Computed values

| crystal | symmetry | system | theory | remark | result |
|---|---|---|---|---|---|
| Cr5FeMn2 | P4/mmm | - | r2SCAN meta-GGA | - | formation enthalpy 0.02 eV per atom |
| KFe2S4 | I4/m | - | r2SCAN+rVV10 | - | cell volume per atom 22.5 Å3/atom |
| B2Be2Co6HfTa | P6/mmm | - | r2SCAN meta-GGA | - | bulk elastic modulus 212 GPa |
| NaMnO2 | P21/c | - | r2SCAN+U+rVV10 | - | total magnetic moment per atom 0.00 μ_B/atom |
| Li2NbScSn2 | P-3m1 | - | r2SCAN meta-GGA | - | cell volume per atom 18.5 Å3/atom |
| Cl13Cu2Ge2Rb3 | Pmm2 | - | r2SCAN+rVV10 | - | cell volume per atom 24.8 Å3/atom |
| Ca7Mg3O10 | P1 | - | r2SCAN+U | - | density 3.39 g/cc |
| Eu2O6TiW | Fm-3m | - | r2SCAN meta-GGA | - | bulk elastic modulus 199 GPa |
| Al2MoNb4Ta | P-4m2 | - | r2SCAN+rVV10 | - | cell volume per atom 16.9 Å3/atom |
| B2CPrRh6 | I4/mmm | - | r2SCAN+rVV10 | - | formation enthalpy -0.33 eV per atom |
| AuBiPd2 | Fm-3m | - | r2SCAN meta-GGA | - | bulk elastic modulus 133 GPa |
| Nowotny–Juza AsLiZn | - | - | DFT (PBE) | - | formation enthalpy -0.53 eV per atom |
| AsMnPt | F-43m | - | DFT (PBE) | - | calculated energy gap 0.00 eV |
| B2Mn2NiO6 | Pnn2 | - | r2SCAN+U | - | cell volume per atom 10.0 Å3/atom |
| GeLiNaS3 | P31 | - | r2SCAN+rVV10 | - | density 2.48 g/cc; energy relative to the most stable decomposition products 49 meV/atom; E_coh 3.64 eV per atom |
| MnAl2O5 | C2/c | - | r2SCAN+U | - | shear modulus G 138 GPa; Young's modulus E 345 GPa |
| N4Te2U3Zr | P4/mmm | - | r2SCAN meta-GGA | the crystal is unstable | energy released on reaction with ice 1.34 eV per molecule |
| TaCo | Pm-3m | - | r2SCAN meta-GGA | - | total magnetic moment per atom 0.93 μ_B/atom |
| Co5Cs2O10 | C2/m | - | r2SCAN+U | - | cell volume per atom 16.3 Å3/atom |
| H2K3PZn | R3m | start: HSE06 | derived from G0W0 from HSE06 | - | one-shot GW bandgap correction ΔEg on top of HSE06 0.75 eV |
| CdPbRh3S2 | R-3m | - | r2SCAN meta-GGA | - | total magnetic moment per atom 0.00 μ_B/atom |
| CsF4Ni | P4/mmm | - | r2SCAN+U | - | cell volume per atom 15.6 Å3/atom |
| Lu2Ni12Si5 | R-3m | - | r2SCAN meta-GGA | - | cell volume per atom 12.2 Å3/atom |
| AgNaS | Cmcm | - | r2SCAN+rVV10 | - | formation enthalpy -0.69 eV per atom |